{"compound": "tetragonal HfTiSe4", "space_group": "P-4m2", "method": "GGA-PBE", "volume per atom [A^3/atom]": 22.8}
{"compound": "tetragonal Hf3ZrO8", "space_group": "P-42m", "system": "-3.6% biaxial strain in the (001) plane", "method": "PET-MAD-S 1.6+D3(BJ) (machine-learned potential)", "volume per atom [A^3/atom]": 10.5}